Simulation summary

## PdGeS3 in C2/m
r2SCAN+rVV10 results
electron effective mass along the b axis: 0.35 m_e
electron effective mass along a direction 4° from the reciprocal axis c*: 0.44 m_e
effective mass mn* for electrons 4° away from the a axis: 2.2 m_e

## monoclinic SrGeP2 in C2/c
r2SCAN shifted to the HSE06 gap results
principal refractive index at 589 nm (axis nearly normal to the ab plane): 3.32
refractive index at 589 nm for light polarized along b: 3.51
589 nm refractive index along an indicatrix axis inclined at 5° to a: 3.52

## tetragonal Ag2HgGeTe4 in I-42m
r2SCAN+rVV10 results
L* (CIELAB colour): 61
colour parameter a*: 0.00
yellowness (b*): -3
colour coordinate C* (CIELAB): 3

## AuP2O6 in C2/c
r2SCAN results
magnetic moment: 0.00 μ_B/atom

## monoclinic Zr2Ta in C2/m
r2SCAN results
tantalum electric field gradient (Vzz): 9.01 ×10²¹ V/m²
η of the EFG at Ta: 0.35
Ta NQCC (absolute value): 690 MHz
frequency of the uppermost Ta NQR line: 146 MHz

## Tl2PbHgO2 in P21/m
r2SCAN+rVV10 results
electron effective mass along the b axis: 0.12 m_e
electron effective mass along [101]: 0.40 m_e
electron effective mass along [10−1]: 0.46 m_e

## tetragonal La2AuAl7 in P4mm
r2SCAN results
G: 47.4 GPa
elastic modulus: 119 GPa
Poisson ratio (ν): 0.26
ρ: 5.24 g/cm^3
hydrostatic bulk modulus: 81.9 GPa
universal anisotropy index A^U: 0.20

## orthorhombic Sn3SeS2 in Immm
r2SCAN+rVV10 results
real part of the relative permittivity at 633 nm: 19
imaginary part of the dielectric constant at a wavelength of 633 nm: 32

## trigonal RhSeCl in P3m1
r2SCAN+rVV10 results
formation energy per atom: -0.76 eV per atom

## orthorhombic CaAuGa in Imm2
r2SCAN results
Bader partial charge averaged over Ca sites: 1.42 e
Bader partial charge averaged over Au sites: -1.25 e
Bader partial charge averaged over Ga sites: -0.17 e

## orthorhombic Sc5GaSb3 in Pnma
r2SCAN results
calculated bandgap: 0.00 eV

## Ba2AgIn2 in C2/m
r2SCAN results
plasma energy ħω_p: 2.21 eV
Fermi velocity vF (rms): 3.32 ×10⁵ m/s
ρ0λ product: 37.0 ×10⁻¹⁶ Ω m²
lowest free-carrier plasma energy: 1.77 eV
highest plasma frequency ωp in any direction: 2.51 eV
product of resistivity and electron mean free path along the most favourable axis: 30.2 ×10⁻¹⁶ Ω m²

## orthorhombic Y3ZnN in Cmcm
r2SCAN results
m(Zn): -0.07 Bohr magnetons

## orthorhombic Pt6CuZn5 in Immm
r2SCAN results
V/N: 14.0 Å^3/atom

## hexagonal YCo3Zn2 in P6/mmm
r2SCAN results
L* (CIELAB colour): 80
colour parameter a*: 0.00
yellowness (b*): 4
colour coordinate C* (CIELAB): 4

## NbVRu in P4/nmm
r2SCAN results
G: 55.0 GPa
elastic modulus: 153 GPa
Poisson ratio (ν): 0.39
ρ: 9.02 g/cm^3
hydrostatic bulk modulus: 225 GPa
universal anisotropy index A^U: 1.1